Formula  Symmetry  System  Functional  Remark  Result
Ir  Fm-3m, #225  free-standing (100) nanofilm (thickness 1.16 nm), 6 atomic layers thick, top surface covered by an ordered oxygen overlayer at 6.7 atoms nm⁻², T = 300 K, current ∥ [001]  r²SCAN  not checked against measurements  ballistic conductance per width (Fermi level shifted by -0.2 eV) 19.9 G₀/nm; ballistic conductance per width (Fermi level shifted by -0.1 eV) 19.3 G₀/nm; ballistic conductance per width (Fermi level shifted by +0.1 eV) 20.5 G₀/nm; ballistic conductance per width (Fermi level shifted by +0.2 eV) 20.2 G₀/nm
the gas-phase dissociative ionization e⁻ + GeHBr2 → GeHBr + Br⁺ + 2 e⁻  -  -  ωB97M-V//ωB97X-D3(BJ)  not checked against measurements  thermochemical threshold energy at 0 K 13.61 eV
pristine Mo(110)  -  Mo atom (bonded to 2 O and 2 Cl, and to 2 Mo of the surface) of intact adsorbed MoO2Cl2, at a coverage of 0.89/nm²  r²SCAN on r²SCAN+rVV10 geometries  partly dissociated, with a bond stretched by over 18%; at best metastable, as a reacted form is lower  Bader charge of Mo (ground state) 1.06 e; Bader charge of Mo (with the core hole, counting its charge) 0.71 e; adsorbate's gain of Bader electrons with the core hole (which overstates the charge transfer) 1.21
bare α-quartz SiO2(0001), closed by siloxane bridges  -  reaction BCl3 → BCl2* + Cl* (dissociative adsorption), 1.44 nm² cell  transition-state theory on HSE06-D3(BJ)//r²SCAN+rVV10  r2SCAN+rVV10 missed its lab check on barriers; may be largely strain  log10 of the rate of crossing the barrier in s⁻¹ (from the gas at 1 Torr, per free site, 100 °C) -41.4; log10 of the rate of crossing the barrier in s⁻¹ (from the gas at 1 Torr, per free site, 200 °C) -32.5; log10 of the rate of crossing the barrier in s⁻¹ (from the gas at 1 Torr, per free site, 300 °C) -26.6; log10 of the rate of crossing the barrier in s⁻¹ (from the gas at 1 Torr, per free site, 400 °C) -22.5; log10 of the rate constant of crossing the barrier in s⁻¹ (from the adsorbed state, 100 °C) -35.6; log10 of the rate constant of crossing the barrier in s⁻¹ (from the adsorbed state, 200 °C) -25.7
m-HfO2  -  Cu interstitial defect, lowest-energy configuration for each charge state  DD-r²SCAN  not checked against measurements  lowest principal value of the elastic dipole (positive if it expands the crystal) (charge +1, Fermi level at the valence band top) 2.9 eV; middle principal value of the elastic dipole (positive if it expands the crystal) (charge +1, Fermi level at the valence band top) 7.2 eV; highest principal value of the elastic dipole (positive if it expands the crystal) (charge +1, Fermi level at the valence band top) 13.0 eV
InGaZnO4  P2/m, #10  W substitutional on In, Ga and Zn ordered in rows, charge +3, on the In site with 6 O at 2.15 to 2.21 Å, atom: In with 7 O at 2.09 to 2.55 Å, 3.4 Å from the defect  PBEsol ΔSCF on r²SCAN geometries  such values missed their lab check, which had only other elements  core-level In 3d binding-energy shift (relative to the same site in the perfect crystal) 1.15 eV; core-level In 3d binding-energy shift (relative to the mean over In's sites in the perfect crystal) 1.12 eV
(Ca, Hf)-codoped w-AlN with Ca on 4.17% and Hf on 4.17% of cation sites  -  no applied stress, one SQS realization with cell contents Al44Ca2Hf2N48  GGA-PBEsol  the same calculation in r2SCAN+rVV10 missed its lab check  optical permittivity perpendicular to c 4.77; optical permittivity along c 5.02
dissociation of Ta(SH)⁻ into Ta⁻ and SH in the gas phase  -  -  ωB97M-V//ωB97X-D3(BJ)  not checked against measurements; an atom's spin-orbit lowering may be too small  dissociation energy at 0 K 4.36 eV
(Li, Al)-codoped w-ZnO with Li on 25% and Al on 25% of cation sites  -  no applied stress, one SQS realization with cell contents Zn24Li12Al12O48  r²SCAN  not checked against measurements  static permittivity perpendicular to c (at fixed strain) 8.37; static permittivity along c (at fixed strain) 8.80
a single Al adatom on Ru(0001), with a full layer of H in fcc hollows  -  unreacted with the surface  r²SCAN+rVV10  this method missed its lab check  binding energy against the free atom (positive if bound) 3.01 eV
Ga-Zn-O in the amorphous phase (Ga:Zn at. ratio 5:1)  -  O atom (of a hydroxyl; neighbours Ga at 1.90 Å (which has 4 O), Ga at 1.93 Å (5 O); H at 0.996 Å; 1.0 Å from the defect) at an O vacancy holding two H (charge +2; as one H on metal and a hydroxyl; the missing O was bonded to 2 Ga and 2 Zn; nearest metals Ga at 1.8 Å, Zn at 2.2 Å, Ga at 2.3 Å, Zn at 2.5 Å and Ga at 3.2 Å)  r²SCAN  not checked against measurements; a learned potential made the glass; without the cell's charged background, about 0.2 eV higher per unit of positive charge; with the core hole its sign may differ  initial-state O 1s binding-energy shift (relative to its element's mean in the defect-free film) 0.41 eV; initial-state O 1s binding-energy shift (relative to the same atom without the defect) 1.31 eV
polar orthorhombic ZrO2 (space group 29) with cation-site Ga at 6.25% and compensating O vacancies on 1.56% of the O sublattice  -  one Zr30Ga2O63 quasi-random supercell as a single-domain (001) film, equibiaxial strain of -1%, Voigt axes set with 1 on the long axis and 3 on the polarization vector counted from the fluorite structure  r²SCAN+rVV10  -  clamped-ion piezoelectric constant e33 0.61 C/m²; internal-strain part of the piezoelectric constant e33 -1.51 C/m²; clamped-ion elastic constant C33 442 GPa
CuAl  C2/m, #12  Al self-interstitial, β = 125°  RPBE + transition-state theory with r²SCAN vibrations  the same calculation in r2SCAN missed its lab check on diffusion in compounds; its lowest form is Al on Cu's site plus Cu interstitial  log10 of the defect's own diffusion coefficient in cm²/s at 300 °C (along b) -8.5
AlCl adsorbed on Al/Ni-terminated NiAl(110)  -  -  RPBE//rev-vdW-DF2  the same calculation in rev-vdW-DF2 missed its lab check  adsorption energy (negative if bound) -2.01 eV; formation energy (against Al(s), HCl(g) and H2(g)) -1.67 eV
HfCp(NMe2)3 adsorbed on bare rutile TiO2(110)  -  coverage 0.87 per nm², intact  r²SCAN+rVV10  not checked against measurements; depends on the slab's thickness; at best metastable, as a reacted form is lower in r2SCAN+rVV10  adsorption energy (negative if bound) -1.34 eV
Nb(110) with a terrace Cl density of 3.3 per nm²  -  etch step *NbOCl2 + *Cl → NbOCl3(g) (the Nb is an adatom, and takes Cl from the terrace), surface unit cell of 1.23 nm²  RPBE//r²SCAN+rVV10  not checked against measurements; the initial surface has a lower form  reaction energy (to the separated products) 2.44 eV; reaction energy (to the adsorbed products, before desorption) 0.26 eV; reaction energy (to the adsorbed product in its lowest form found) -0.10 eV